Simulation summary

Q: What does DFT (PBEsol) give for a Ga3PAs2(1 0 0) slab (Pmn21, #31) (5.9 Å thick)?
A: The mean nearest-neighbor separation is 2.391 Å, the distance between the top and bottom atomic planes of the slab is 4.525 Å and the minimum interatomic distance is 2.324 Å.

Task: estimate the DFT-LDA result for a pseudobrookite-type Ti3O5(0 0 1) slab (4.9 Å thick).
Answer: mean nearest-neighbor separation 1.839 Å, distance between the top and bottom atomic planes of the slab 3.076 Å and minimum interatomic distance 1.774 Å

Task: estimate the DFT (PBE) result for an ordered Hf0.5Zr0.5O2(1 1 0) slab (I41/a, #88) (5.4 Å thick).
Answer: mean nearest-neighbor separation 2.064 Å, distance between the top and bottom atomic planes of the slab 4.785 Å and minimum interatomic distance 1.954 Å

Q: What does DFT (PBE) give for a monoclinic CoGe(1 0 0) slab (11.6 Å thick)?
A: The mean nearest-neighbor separation is 2.371 Å, the distance between the top and bottom atomic planes of the slab is 10.21 Å and the minimum interatomic distance is 2.304 Å.

Task: estimate the DFT (PBE) result for the (10-10) surface of alpha-NiS (P63/mmc) (11.9 Å film).
Answer: mean nearest-neighbor separation 2.341 Å, distance between the top and bottom atomic planes of the slab 10.82 Å and minimum interatomic distance 2.326 Å

Q: What does r2SCAN meta-GGA give for the (110) surface of zinc-blende InSb (F-43m) (9.2 Å film)?
A: The mean nearest-neighbor separation is 2.826 Å, the distance between the top and bottom atomic planes of the slab is 7.580 Å and the minimum interatomic distance is 2.814 Å.

Task: estimate the DFT (PBEsol) result for a CuAl3(0 1 0) slab (C2/m, #12) (4.2 Å thick).
Answer: mean nearest-neighbor separation 2.635 Å, distance between the top and bottom atomic planes of the slab 2.900 Å and minimum interatomic distance 2.443 Å

Q: What does DFT (PBEsol) give for the (010) surface of Ba2CuO3 (Immm) (8.2 Å film)?
A: The mean nearest-neighbor separation is 2.127 Å, the distance between the top and bottom atomic planes of the slab is 6.545 Å and the minimum interatomic distance is 1.864 Å.

Q: What does DFT (PBE) give for a PdAl2(1 1 1) slab (Fm-3m, #225) (10.3 Å thick)?
A: The mean nearest-neighbor separation is 2.530 Å, the distance between the top and bottom atomic planes of the slab is 7.996 Å and the minimum interatomic distance is 2.500 Å.

Task: estimate the PBE+D3(BJ) result for a two-dimensional crystal of Bi2Te3 (R-3m, #166) (2 monolayers).
Answer: mean nearest-neighbor separation 3.097 Å, thickness d from the bottommost to the topmost atom 17.72 Å and mean interlayer spacing ⟨d⟩ 10.17 Å

Q: What does PBE+D3(BJ) give for a sheet of BeCl2 (P-3m1) (3 layers)?
A: The mean nearest-neighbor separation is 2.249 Å and the thickness d from the bottommost to the topmost atom is 14.03 Å.

Task: estimate the DFT (PBEsol) result for the (0001) surface of corundum-type In2O3 (R-3c) (9.7 Å film).
Answer: mean nearest-neighbor separation 2.078 Å, distance between the top and bottom atomic planes of the slab 7.362 Å and minimum interatomic distance 1.989 Å

Q: What does DFT (PBEsol) give for an In2CS(11-20) slab (R3m, #160) (7.6 Å thick)?
A: The mean nearest-neighbor separation is 2.231 Å, the distance between the top and bottom atomic planes of the slab is 6.020 Å and the minimum interatomic distance is 2.100 Å.

Q: What does DFT (PBEsol) give for a wurtzite AlAs(11-20) slab (10.0 Å thick)?
A: The mean nearest-neighbor separation is 2.437 Å, the distance between the top and bottom atomic planes of the slab is 8.428 Å and the minimum interatomic distance is 2.405 Å.

Q: What does DFT (PBEsol) give for an ordered CdS0.4Se0.2Te0.4(11-20) slab (R3m, #160) (6.5 Å thick)?
A: The mean nearest-neighbor separation is 2.563 Å, the distance between the top and bottom atomic planes of the slab is 5.079 Å and the minimum interatomic distance is 2.457 Å.

Q: What does DFT (PBEsol) give for the (001) surface of SrNiO2 (Cmcm) (7.4 Å film)?
A: The mean nearest-neighbor separation is 2.001 Å, the distance between the top and bottom atomic planes of the slab is 5.654 Å and the minimum interatomic distance is 1.807 Å.

Task: estimate the DFT (PBEsol) result for a TaPbSe2(11-20) slab (P-6m2, #187) (3.4 Å thick).
Answer: mean nearest-neighbor separation 2.642 Å, distance between the top and bottom atomic planes of the slab 2.184 Å and minimum interatomic distance 2.533 Å

Task: estimate the r2SCAN meta-GGA result for the (11-20) surface of Mg2PCl (P-6m2) (13.4 Å film).
Answer: mean nearest-neighbor separation 2.540 Å, distance between the top and bottom atomic planes of the slab 11.68 Å and minimum interatomic distance 2.445 Å

Q: What does DFT (PBE) give for a (100) film of GaAl2As3 (about 8 Å thick ({110} on the underlying cubic axes), with Sb for the outermost As)?
A: The mean nearest-neighbor separation is 2.500 Å, the thickness d from the bottommost to the topmost atom is 7.178 Å and the distance from a substituent to the closest unsubstituted atom of the slab is 2.605 Å.

Task: estimate the r2SCAN meta-GGA result for a MgPbS2(0 1 0) slab (Pmmn, #59) (14.2 Å thick).
Answer: mean nearest-neighbor separation 2.655 Å, distance between the top and bottom atomic planes of the slab 11.46 Å and minimum interatomic distance 2.581 Å

Q: What does DFT (PBE) give for the (0001) surface of RuIr2 (P-3m1) (13.4 Å film)?
A: The mean nearest-neighbor separation is 2.669 Å, the distance between the top and bottom atomic planes of the slab is 10.97 Å and the minimum interatomic distance is 2.658 Å.

Q: What does DFT (PBE) give for a MnP-type IrSi(0 0 1) slab (12.6 Å thick)?
A: The mean nearest-neighbor separation is 2.406 Å, the distance between the top and bottom atomic planes of the slab is 11.39 Å and the minimum interatomic distance is 2.391 Å.

Task: estimate the DFT (PBEsol) result for an AlNbO4(1 0 0) slab (P21, #4) (9.7 Å thick).
Answer: mean nearest-neighbor separation 1.864 Å, distance between the top and bottom atomic planes of the slab 9.244 Å and minimum interatomic distance 1.786 Å

Task: estimate the PBE+D3(BJ) result for a two-dimensional crystal of ordered W0.5Mo0.5S0.5Se1.5 (Pmn21, #31) (4 monolayers).
Answer: mean nearest-neighbor separation 2.468 Å, thickness d from the bottommost to the topmost atom 22.41 Å and mean interlayer spacing ⟨d⟩ 6.335 Å

Task: estimate the DFT (PBEsol) result for a LiAg2Ga(1 1 0) slab (Fm-3m, #225) (6.6 Å thick).
Answer: mean nearest-neighbor separation 2.660 Å, distance between the top and bottom atomic planes of the slab 4.895 Å and minimum interatomic distance 2.599 Å

Q: What does DFT (PBEsol) give for a Li2BaGa2(1 0 0) slab (I4/mmm, #139) (9.9 Å thick)?
A: The mean nearest-neighbor separation is 2.737 Å, the distance between the top and bottom atomic planes of the slab is 8.240 Å and the minimum interatomic distance is 2.474 Å.

Task: estimate the DFT (PBEsol) result for an epsilon-TaN(10-10) slab (P-62m, #189) (12.0 Å thick).
Answer: mean nearest-neighbor separation 2.075 Å, distance between the top and bottom atomic planes of the slab 10.12 Å and minimum interatomic distance 2.038 Å

Task: estimate the DFT (PBE) result for a CsTlClI(1 1 0) slab (P4mm, #99) (7.0 Å thick).
Answer: mean nearest-neighbor separation 3.149 Å, distance between the top and bottom atomic planes of the slab 3.541 Å and minimum interatomic distance 2.922 Å

Q: What does DFT (PBE) give for a ScNbSi2(0 1 0) slab (Pmc21, #26) (5.2 Å thick)?
A: The mean nearest-neighbor separation is 2.533 Å, the distance between the top and bottom atomic planes of the slab is 4.296 Å and the minimum interatomic distance is 2.403 Å.

Task: estimate the DFT (PBEsol) result for the (0001) surface of corundum V2O3 (R-3c) (4.7 Å film).
Answer: mean nearest-neighbor separation 1.818 Å, distance between the top and bottom atomic planes of the slab 3.651 Å and minimum interatomic distance 1.784 Å

Q: What does DFT (PBEsol) give for the (10-10) surface of AlCu (R-3m) (7.1 Å film)?
A: The mean nearest-neighbor separation is 2.471 Å, the distance between the top and bottom atomic planes of the slab is 6.190 Å and the minimum interatomic distance is 2.437 Å.

Q: What does DFT (PBEsol) give for a LaNiZn(10-10) slab (P-62m, #189) (18.5 Å thick)?
A: The mean nearest-neighbor separation is 2.677 Å, the distance between the top and bottom atomic planes of the slab is 17.18 Å and the minimum interatomic distance is 2.498 Å.